First-principles data

At the an optimally tuned hybrid (PBE-based) level, BiCd₂I₇ [No. 5] shows a short-range HFX fraction αSR (tuned) of 39.2 % and a position variance ⟨r²⟩ − ⟨r⟩² of the tuning Wannier function of 2.25 Å².

According to an optimally tuned hybrid (PBE-based), Nb(BO₃)(TeO₃) [No. 4] has a short-range HFX fraction αSR (tuned) of 25.8 % and a position variance ⟨r²⟩ − ⟨r⟩² of the tuning Wannier function of 0.98 Å².

At the an optimally tuned hybrid (PBE-based) level, Tl2HgZnF6 [R-3] shows a short-range HFX fraction αSR (tuned) of 61.2 % and a position variance ⟨r²⟩ − ⟨r⟩² of the tuning Wannier function of 1.85 Å².

According to an optimally tuned hybrid (PBE-based), cubic perovskite cesium calcium chloride has a short-range HFX fraction αSR (tuned) of 49.4 % and a position variance ⟨r²⟩ − ⟨r⟩² of the tuning Wannier function of 1.56 Å².

At the an optimally tuned hybrid (PBE-based) level, LuBr3 [R-3] shows a short-range HFX fraction αSR (tuned) of 44.9 % and a position variance ⟨r²⟩ − ⟨r⟩² of the tuning Wannier function of 1.76 Å².

At the an optimally tuned hybrid (PBE-based) level, BaMgAsF [P4/nmm] shows a short-range HFX fraction αSR (tuned) of 28.6 % and a position variance ⟨r²⟩ − ⟨r⟩² of the tuning Wannier function of 3.70 Å².

At the an optimally tuned hybrid (PBE-based) level, MgIn₂Se₄ (magnesium indium selenide) [No. 121] shows a short-range HFX fraction αSR (tuned) of 33.5 % and a position variance ⟨r²⟩ − ⟨r⟩² of the tuning Wannier function of 2.24 Å².

At the an optimally tuned hybrid (PBE-based) level, Sr(N₃)₂ (strontium azide) [No. 97] shows a short-range HFX fraction αSR (tuned) of 40.2 % and a position variance ⟨r²⟩ − ⟨r⟩² of the tuning Wannier function of 2.49 Å².